Computed values

Crystal & Symmetry & System & Method & Remark & ΔE relative to the P4mm ordered structure (17% unlike pairs) [meV atom⁻¹] \\
\hline
Ti$_2$Nb$_2$WRu$_3$ & P4mm & P4mm-ordered, unlike-pair fraction 33% & HSE12s & doubtful: it includes the strain energy of another functional's geometry & -12.96 \\